Computed values

Formula	Space group	Functional	E_vac − EC (HSE06) [eV]	HSE06 ionisation potential (IP) [eV]
(110) Ge2 N2 O1 surface	Cmc2_1	HSE06, with the vacuum from r²SCAN	3.46	7.91
(001) Al1 Cr2 O8 Tl1 surface	C2/m	HSE06, with the vacuum from r²SCAN	3.82	7.33